First-principles data

At the r2SCAN+rVV10 with dielectric-dependent hybrid r2SCAN band edges level, F-43m ZnTe(100) on F-43m InP(100), fit 2 (remark: this method missed its lab check) shows a conduction band offset E_c(ZnTe) − E_c(InP) of 1.29 eV.